DFT results

## MgHfBi in P4/nmm, (100) surface, 10.8 Å film
r²SCAN+SOC results
work function: 3.96 eV

## Ga6P5As in P-4m2, S substituting for P (site 3 of 3), 1 in 20
HSE06 results
remark: doubtful: it includes the strain energy of another functional's geometry
substitution energy: 0.95 eV